Ga-Zn-O in the amorphous phase (Ga:Zn at. ratio 5:1), O atom (neighbours Ga at 1.85 Å (which has 4 O), Ga at 1.92 Å (4 O), Ga at 1.99 Å (4 O); 2.22 Å from the defect) at an O vacancy (charge +2; the missing O was bonded to 4 Ga; nearest metals Ga at 1.9 Å, Ga at 2.1 Å, Ga at 2.2 Å, Ga at 2.4 Å and Ga at 3.6 Å) / r2SCAN meta-GGA (remark: not checked against measurements; a learned potential made the glass; without the cell's charged background, about 0.2 eV higher per unit of positive charge; with the core hole its sign may differ) / initial-state O 1s binding energy relative to the average for oxygen in the defect-free film 1.04 eV / O 1s BE shift (initial state only, same atom, defective minus pristine) 1.13 eV
adsorbate-free β-Si3N4(0001), C atom (in C3H8N; bonded to 3 H and N) of the adsorbed product of the step Hf(NEtMe)4 → Hf(NEtMe)3* + NEtMe*, θ = 0.67 nm⁻² / r²SCAN ΔSCF on r²SCAN+rVV10 geometries (remark: its lab check passed, but had no case like this; the surface is metastable, as it has a lower form; the product may have lower forms) / C 1s binding energy (referenced to the vacuum level of the adsorbate-free surface, calibrated to one measured line) 290.42 eV
SiMe2Cl2 adsorbed on Si(100)-(2×1), with one OH and one H on each dimer, and every OH on the same side of the row, associative (non-dissociative) adsorption at 0.85 nm⁻² / ωB97M-V//r²SCAN+rVV10 (remark: not checked against measurements) / adsorption energy (negative if bound) -0.48 eV
Al(CH3)2Cl2* dissociation into Al(CH3)Cl2* and CH3* on the Al/Sc-terminated Al3Sc(111) surface / harmonic transition-state theory on RPBE//rev-vdW-DF2 (remark: a lower path, on which other bonds change too, may exist; only an estimate, as no saddle converged) / log₁₀ of the forward rate constant kf (s⁻¹) at 200 °C -1.2 / log₁₀ of the forward rate constant kf (s⁻¹) at 300 °C 0.9 / log₁₀ of the forward rate constant kf (s⁻¹) at 400 °C 2.5 / log10 of the reverse rate coefficient in s⁻¹ per surface site at 300 °C, for unit coverages of the reacting species 0.8
wurtzite GaN with Sc on 41.7% of the cation sites, with the dopants confined to every second basal plane, stress-free, Ga28Sc20N48 cell, single domain / HSE06 hybrid DFT (remark: the same calculation in r2SCAN+rVV10 missed its lab check) / piezoelectric charge coefficient (d33) 9.7 pm/V / piezoelectric charge coefficient (d31) -3.8 pm/V / piezoelectric charge coefficient (d15) -4.3 pm/V / d33,f (clamped film, along c) 5.88 pm/V
amorphous SiO2 with 4.1 OH per nm², reaction [C2F3O2]* + MoCl5 → Cl* + [C2F3O2]MoCl4 at a full inhibitor layer of CF3COOH (bound by CF3COOH + OH* → C2O2F3* + H2O; 3.4 per nm²), 1.45 nm² cell / r²SCAN+rVV10 (remark: one patch of a glass that a learned potential made; the slab has a lower form) / transition-state Mo–O distance (reacting atoms) 2.33 Å / transition-state Cl–Si distance (reacting atoms) 2.42 Å / transition-state Mo–Cl distance (reacting atoms) 2.43 Å / transition-state O–Si distance (reacting atoms) 2.00 Å
addition reaction Rh(acac)(g) + CH4(g) → RhH(acac)(CH3)(g), acac: acetylacetonate / transition-state theory with Eckart tunneling on r²SCAN-D4//ωB97X-D3(BJ) (remark: the same calculation in ωB97M-V missed its lab check on rates; a ground state's spin is unsure; needs a change of spin, so may be far slower; overstated, as the saddle lies below the reactants; may be far slower at low pressure) / log10 k_HPL (singlet pathway, T = 100 °C, k in cm³/molecule/s) -9.2 / log10 k_HPL (singlet pathway, T = 200 °C, k in cm³/molecule/s) -9.2 / log10 k_HPL (singlet pathway, T = 300 °C, k in cm³/molecule/s) -9.2 / log10 k_HPL (singlet pathway, T = 400 °C, k in cm³/molecule/s) -9.4
the gas-phase dissociative ionization e⁻ + MnBr(CO)4 → MnBr(CO)3 + CO⁺ + 2 e⁻ / ωB97M-V//ωB97X-D3(BJ) (remark: not checked against measurements) / minimum energy thermochemically required for the reaction at 0 K 15.16 eV
gas-phase dissociation InMe(NH3) → In(NH3) + CH3 / r²SCAN-D4//ωB97X-D3(BJ) (remark: not checked against measurements) / ΔE_diss(0 K) 2.06 eV
bare Pt(111) slab, one impact of a neutral 6.8 eV Xe atom, polar angle of incidence 45°, impact parameters of 1.53 Å and 1.54 Å with respect to two first-layer Pt atoms, surface temperature 0 K, evaluated when the force on the projectile peaks / r²SCAN molecular dynamics (remark: one trajectory, not a mean) / force acting on the projectile 9.5 eV/Å / distance between the projectile and the nearest Pt atom 2.21 Å / vertical distance of the projectile below the host's top atom (negative above it) -1.95 Å / kinetic energy E_kin of the bombarding particle 3.87 eV
Si-terminated TiSi(210) slab with SiH2Cl2 adsorbed (bulk axes b < c < a) / r²SCAN+rVV10//rev-vdW-DF2 (remark: the same calculation in rev-vdW-DF2 missed its lab check) / adsorption energy E_ads (negative = bound) -1.48 eV / energy of formation from HCl(g), SiH4(g) and H2(g) -3.14 eV
argon–ruthenium neutral-atom pair in isolation, lowest-lying state found, measured from the free-atom dissociation limit / scalar-relativistic Hartree-Fock (remark: not checked against measurements) / energy relative to the separated atoms at R = 1.2 Å 53.05 eV / energy relative to the separated atoms at R = 1.3 Å 36.67 eV / energy relative to the separated atoms at R = 1.4 Å 25.78 eV / energy relative to the separated atoms at R = 1.5 Å 18.23 eV / energy relative to the separated atoms at R = 1.6 Å 12.89 eV / energy relative to the separated atoms at R = 1.8 Å 6.702 eV
wurtzite Al0.75Sc0.25N with Be on 6.25% of the cation sites and compensating vacancies on 2.08% of the N sites, cell and ions relaxed to zero stress, single Al33Sc12Be3N47 SQS cell / HSE06 hybrid DFT / static dielectric constant perpendicular to c at fixed strain 9.30 / εzz (static, z ∥ c) at constant strain 11.61
scandium–rhodium neutral-atom pair in isolation, energies in the center-of-mass system, collision at zero impact parameter, lowest state found / scalar-relativistic MP2 (remark: not checked against measurements; far from CCSD(T), as second order isn't enough) / turning-point distance for a collision energy of 1 eV 1.475 Å / turning-point distance for a collision energy of 3 eV 1.441 Å / turning-point distance for a collision energy of 10 eV 1.355 Å / turning-point distance for a collision energy of 30 eV 1.215 Å
gaseous AlEtCl2⁻, doublet, anion of: dichloro(ethyl)aluminium / ωB97X-D3(BJ) / zero-point energy 1.830 eV
W(110) with 0.9 Br/nm² on the terrace, etch step *WBr + *Br → WBr2(g) (the W is an adatom, and takes Br from the terrace), periodic surface cell, 1.13 nm² in area / RPBE//r²SCAN+rVV10 (remark: not checked against measurements; the open-shell product is less sure) / desorption energy (E_des) of the gas-phase product 5.66 eV
hydroxylated (-111) surface of monoclinic ZrO2, with 4.5 bridging OH groups per nm², reaction OH* + BuSH → SBu* + H2O (BuSH = butanethiol), 1.33 nm² of surface per supercell / r²SCAN+rVV10 / d(Zr–S) of the new bond in the product 2.70 Å
polar orthorhombic (Pca21) HfO2 with uncompensated vacancies on 1.56% of the O sites, (111) film at +2% biaxial strain, Hf32O63 cell, single domain, axis 1 the long one and 3 along the polarization as counted from fluorite / DFT-LDA (remark: not checked against measurements) / stiffness coefficient C44 90 GPa / stiffness coefficient C55 85 GPa / stiffness coefficient C66 128 GPa
the reaction Ir(Me-amd)(CO)2(g) → Ir(s) + CH3NC(CH3)NCH2(g) + 2 CO(g) + 1/2 H2(g), Me-amd: N,N'-dimethylacetamidinate / CCSD(T) with measured sublimation enthalpies / enthalpy change of the reaction at 298 K 2.01 eV
rhombohedral YOF in R-3m, rhombohedral, N_i / r²SCAN with HSE06 band edges (remark: a lower state may be missing; a further charge may be stable; the carriers may be the host's own; a charge may not be stable) / most positive stable charge state 3 e
single H2O inserted as an intact molecule or an OH pair into an a-InGaZnO4 model cooled at 3 K/ps, charge 0, as two hydroxyls, with O bonded to Zn at 1.94 Å, Zn at 2.10 Å, In at 2.24 Å, and O bonded to Zn at 2.13 Å, In at 2.23 Å, In at 2.26 Å / r2SCAN meta-GGA (remark: a learned potential made the glass) / highest defect-mode frequency in the harmonic, fixed-host approximation 3580 cm⁻¹ / average Bader charge of those O atoms -1.27 e
In_Ta defect 0.8 Å beneath the Si-terminated (10-12) surface of TaSi2, In moves off-site on relaxation / RPBE on rescaled rev-vdW-DF2 geometries (remark: the same calculation in rev-vdW-DF2 missed its lab check on pure metals) / ΔE_sub (In from InH3(g) − 3/2 H2(g), Ta to Ta(s)) -0.18 eV / E_segr from a like site at 4.2 Å depth to this site (negative if exothermic) -2.94 eV
amorphous HfO2 with 6.7 OH per nm², reaction [C4H10N]* + HfCp(NMe2)3 → NMe2* + [C4H10N]Hf(C5H5)(NMe2)2 (HfCp(NMe2)3 = (cyclopentadienyl)tris(dimethylamido)hafnium) at a full inhibitor layer of butylamine (bound by BuNH2 + OH* → C4H10N* + H2O; 4.2 per nm²), less one molecule per cell,, 1.19 nm² cell, gas at 10 Pa / transition-state theory on HSE06-D3(BJ)//r²SCAN+rVV10 (remark: not checked against measurements; from a constrained structure, not a true saddle; one patch of a glass that a learned potential made; the constraint may raise the top; with estimated vibrations) / Arrhenius activation energy referenced to the adsorbed state at 250 °C 1.46 eV / base-10 logarithm of the unimolecular rate constant from the adsorbed state in s⁻¹ at 250 °C -6.0 / log10 of the reaction probability at 250 °C -18.0
gaseous CH2, name: methylene / ωB97X-D3(BJ) / zero-point energy 0.471 eV
zinc blende GaSb, Ge_Ga, charge state +1 / DFT (PBEsol) / Ge-Sb bond length (4 nearest Sb atoms) 2.68 Å
O-vacancy defect in a-In-Ga-Zn-O of metal composition In:Ga:Zn = 1:1:2 (atomic), N = 162 atoms, sample 6 / DD-PBE0 + transition-state theory with r²SCAN prefactors (remark: a learned potential made the glass; not checked against measurements) / Ea(D) of the defect (q = +2, 100–400 °C) 1.06 eV / log10 of the pre-exponential factor of the diffusion coefficient in cm²/s, q = +2, from 100 to 400 °C -1.5
amorphous form of In2O3, O atom (neighbours In at 2.08 Å (which has 5 O), In at 2.15 Å (5 O), In at 2.22 Å (5 O)), pristine structure from quench run 3, 1 eV line broadening, absolute energy scale set by the measured peak of ZnO / r²SCAN with a full core hole (remark: such values missed their lab check; a learned potential made the glass) / rising-edge energy at 0.25 Mb in the O K-edge absorption spectrum 531.05 eV / O K-edge XAS intensity-weighted average energy (IWAE, 528–548 eV) 538.06 eV / position of the 1st of 4 absorption peaks at the O K edge 532.9 eV / photon energy of O K-edge absorption peak 2 of 4 536.8 eV / E_peak (O K-edge absorption, peak 3 of 4) 542.8 eV / position of the 4th of 4 absorption peaks at the O K edge 545.4 eV
c-Ge (Fd-3m) containing 1.4×10²¹ Bi atoms per cm³ on lattice sites (3.12 at.%), periodic neutral impurities, r2SCAN lattice of the undoped host, spin-orbit coupling neglected, conduction band minimum taken at the L point / LAK on r²SCAN geometries (remark: the same calculation in HSE06 missed its lab check; the sampled k-points may miss some valleys) / electron optical effective mass 0.215 m0 / unscreened Drude plasma energy 2.96 eV
OSG (SiCOH) with two methyl groups per three Si atoms (modeled as Si27C18O45H54), sampled over 5 simulation boxes of 144 atoms / PBE0-D3(BJ) on r²SCAN+rVV10 geometries (remark: the glass is a bond-switching model) / calculated Γ-point bandgap (median, with band-tail states) 7.88 eV
monatomic chlorine adsorbed on the (111) facet of NiSi terminated by both Ni and Si after adsorption of 2.6 silicon atoms per square nanometer, slab area 1.16 × 10⁻¹⁴ cm² per cell / r²SCAN+rVV10//rev-vdW-DF2 (remark: the same calculation in rev-vdW-DF2 missed its lab check on clean surfaces) / adsorption energy E_ads (negative = bound) -3.61 eV / ΔE_ads relative to the clean surface (positive = weaker adsorption) 0.37 eV
aqueous [Sn(OH)2(H2O)], distorted trigonal pyramidal, singlet / B3LYP-D4/C-PCM with no outer waters / Sn–O(hydroxide) bond distance 2.082 Å / Sn–OH₂ distance 2.437 Å
CoAl in Pm-3m, cubic, isolated [111] nanowire with a diameter of 1.06 nm, made, modeled as a periodic Al19Co19 cell of 38 atoms / r²SCAN on rescaled PBEsol geometries / N(EF) 0.381 states/(eV atom)